First-principles data

wurtzite BeO (space group P6_3mc), F-vacancy pair (F_{O}–V_{Be}), charge -1 by DFT (r2SCAN) (remark: such values missed their lab check, which had only other elements; functionals differ on Be's initial-state shifts) → ΔE_B(Be 1s) relative to the perfect crystal (initial state, mean of 3 atoms 2.1 Å from the defect centre) 0.10 eV, ΔE_B(Be 1s) relative to the perfect crystal (initial state, mean of 3 atoms 2.8 Å from the defect centre) -1.04 eV, ΔE_B(Be 1s) relative to the perfect crystal (initial state, mean of 2 atoms 3.2 Å from the defect centre) -1.07 eV, ΔE_B(Be 1s) relative to the perfect crystal (initial state, mean of 2 atoms 3.4 Å from the defect centre) -1.11 eV